LaYRu4Sb4 [C2/m], +1.5% uniaxial strain along [001] / DFT (PBE) / longest Ru bond length in the first coordination shell 2.603 Å / mean strain normal to the load axis -0.515 %
SrCaRu2O6 [No. 44], under uniaxial strain of -0.75% in the [100] direction / r2SCAN meta-GGA / longest Ru bond length in the first coordination shell 2.004 Å / mean strain normal to the load axis 0.213 %
RuNiGe2 [No. 4], under biaxial strain of -2.4% in the (010) plane / DFT (PBEsol) / longest Ru bond length in the first coordination shell 3.008 Å / (010) out-of-plane strain 3.239 %
Ru2Rh [No. 15], under uniaxial strain of +2.4% in the [001] direction / r2SCAN meta-GGA / longest Ru bond length in the first coordination shell 2.717 Å / mean strain normal to the load axis -0.696 %
RuCoAl [No. 63] / DFT (PBEsol) / longest Ru bond length in the first coordination shell 2.980 Å
Ru3NiCuAl3 [No. 38], under biaxial strain of +1% in the (001) plane / DFT (PBE) / longest Ru bond length in the first coordination shell 3.045 Å / (001) out-of-plane strain -0.719 %
Ru2Ni [C2/m], -1.5% biaxial strain in the (001) plane / DFT (PBEsol) / longest Ru bond length in the first coordination shell 2.626 Å / (001) out-of-plane strain 1.408 %
Ru2NbVN4 [No. 8], under biaxial strain of +1.2% in the (001) plane / DFT (PBE) / longest Ru bond length in the first coordination shell 2.353 Å / (001) out-of-plane strain -1.129 %
RuMnO4 [No. 47], under biaxial strain of -1% in the (001) plane / DFT (PBEsol) / longest Ru bond length in the first coordination shell 1.934 Å / (001) out-of-plane strain 0.508 %
RuCoPtAg [No. 47], 1.5 GPa / DFT (PBEsol) / longest Ru bond length in the first coordination shell 2.735 Å / dilatation ΔV/V -0.777 %
marcasite-type RuSb2 [Pnnm], +2% biaxial strain in the (001) plane / r2SCAN meta-GGA / longest Ru bond length in the first coordination shell 2.695 Å / (001) out-of-plane strain -0.966 %
OsRuB4 [No. 25], under biaxial strain of +2% in the (001) plane / DFT (PBEsol) / longest Ru bond length in the first coordination shell 2.267 Å / (001) out-of-plane strain -0.783 %
RuNbO4 [Cmmm], +3.6% uniaxial strain along [100] / DFT-LDA / longest Ru bond length in the first coordination shell 2.000 Å / mean strain normal to the load axis -1.211 %
orthorhombic SrRuO3, under biaxial strain of -2.4% in the (100) plane / r2SCAN meta-GGA / longest Ru bond length in the first coordination shell 2.006 Å / (100) out-of-plane strain 3.360 %
Zr3WRu2Si3 [No. 38], under biaxial strain of +1.5% in the (001) plane / DFT (PBE) / longest Ru bond length in the first coordination shell 3.063 Å / (001) out-of-plane strain -1.101 %
Zr2VRu3Si3 [No. 38], under biaxial strain of -1.2% in the (001) plane / DFT (PBE) / longest Ru bond length in the first coordination shell 3.034 Å / (001) out-of-plane strain 0.954 %
Ba2LaRuO6 [No. 2] / DFT (PBEsol) / longest Ru bond length in the first coordination shell 1.954 Å
BaSrRu2O6 [Imm2], +1% biaxial strain in the (001) plane / DFT-LDA / longest Ru bond length in the first coordination shell 1.986 Å / (001) out-of-plane strain -0.891 %
RuCo2PtAl4 [No. 65], under biaxial strain of -1.5% in the (001) plane / DFT (PBEsol) / longest Ru bond length in the first coordination shell 2.539 Å / (001) out-of-plane strain 1.641 %
SrHfRu2Ge2 [No. 31] / DFT (PBE) / longest Ru bond length in the first coordination shell 3.185 Å
TiNbRu2 [No. 51] / DFT (PBE) / longest Ru bond length in the first coordination shell 3.088 Å
GeRuSe4 [No. 65], 0.5 GPa / DFT (PBE) / longest Ru bond length in the first coordination shell 2.502 Å / dilatation ΔV/V -0.770 %
LiLa2RuO6 [P21/c], +1.5% biaxial strain in the (100) plane / DFT (PBE) (remark: not the ground state) / longest Ru bond length in the first coordination shell 1.988 Å / (100) out-of-plane strain -1.009 %
Zr4RuPt3Si4 [No. 6], under uniaxial strain of +2% in the [010] direction / DFT (PBE) / longest Ru bond length in the first coordination shell 2.483 Å / mean strain normal to the load axis -0.613 %